crystal, symmetry, system, functional, result
ordered HfS1.5Se0.5, Pm, "isolated sheet, 3-layer-thick film", GAM, theoretical lowest direct bandgap 0.942 eV
rock-salt yttrium monosulfide, -, "substitutional selenium on the sulfur site (SeS), with 25% selenium", SCAN, N(E) within ~0.4 eV of EF 0.435 states/eV per atom